CoZn (P4/nmm) by r2SCAN meta-GGA => L* value 80, CIELAB red-green coordinate a* 0.00, color parameter b* 4, CIELAB chroma C* 4
ScPd6As (P4/mmm) by r2SCAN meta-GGA => L* value 81, CIELAB red-green coordinate a* -1, color parameter b* -1, CIELAB chroma C* 2
monoclinic SrCaPd (#14) by r2SCAN meta-GGA => L* value 79, CIELAB red-green coordinate a* 1, color parameter b* 18, CIELAB chroma C* 18
cubic VMo3 (#225) by r2SCAN meta-GGA => L* value 81, CIELAB red-green coordinate a* 0.00, color parameter b* 2, CIELAB chroma C* 2
Zr6CoP2 (P-62m) by r2SCAN meta-GGA => L* value 79, CIELAB red-green coordinate a* -1, color parameter b* 3, CIELAB chroma C* 3
hexagonal Ti4SnC2Te (#187) by r2SCAN meta-GGA => L* value 73, CIELAB red-green coordinate a* -1, color parameter b* 2, CIELAB chroma C* 2
orthorhombic YSc3Ni2 (#26) by r2SCAN meta-GGA => L* value 76, CIELAB red-green coordinate a* 3, color parameter b* 1, CIELAB chroma C* 3
orthorhombic ScAu2Sn (#63) by r2SCAN meta-GGA => L* value 81, CIELAB red-green coordinate a* 2, color parameter b* 1, CIELAB chroma C* 3